Crystal; Symmetry; Theory; Formation enthalpy [eV atom⁻¹]
NaCaIrH6; F-43m; DFT-r2SCAN; -0.65